First-principles data

Crystal, Space group, Case, Functional, Remark, Ionization potential [eV], measured
tetragonal LaCoSi, "P4/nmm, #129", "(100) surface, 4.0 Å thick layer", optB86b-vdW, -, 3.2, -
rhombohedral ordered Mg₀.₅Zn₀.₅Te, "R3m, #160", "(112̄0) surface, 6.6 Å thick layer", DFT-LDA, -, 5.7, -
monoclinic ordered ZnS₀.₅Se₀.₅, "Cm, #8", "(010) surface, 7.8 Å thick layer", DFT (PBE), -, 5.8, -
tetragonal SrYCoO₄, "I4mm, #107", "(100) surface, 3.7 Å thick layer", r²SCAN+rVV10, -, 3.6, -
trigonal La₃YO₆, "P3m1, #156", "(112̄0) surface, 5.8 Å thick layer", DFT (PBEsol), -, 3.8, -
hexagonal LiI, "P6₃mc, #186", "(101̄0) surface, 15.8 Å thick layer", HSE06 hybrid DFT, -, 7.3, LiI (Fm-3m): ionisation energy 7.3 eV (photoemission threshold)
Mo2S3Te, Cm, "sheet, 1 layer", HSE06@PBE, doubtful, 6.2, -
zinc blende GaN, "F4̄3m, #216", "(110) surface, 11.0 Å thick layer", PBEsol+D3(BJ), -, 5.6, GaN (P63mc): ionisation energy 7.5 eV (p-type; sum of electron affinity and band gap)
PbSb2O6-type SrSb₂O₆, "P3̄1m, #162", "(112̄0) surface, 5.4 Å thick layer", DFT (PBE), -, 6.6, -
ZnWO4, P2/c, "(001) surface, 7.5 Å film", DFT (PBE), -, 7.5, -
monoclinic Pb₃Cd₂Se₅, "C2/m, #12", "(010) surface, 12.0 Å thick layer", HSEsol, -, 5.2, -
tetragonal PbWO₄, -, "(001) surface, 9.0 Å thick layer", rev-vdW-DF2, -, 7.2, -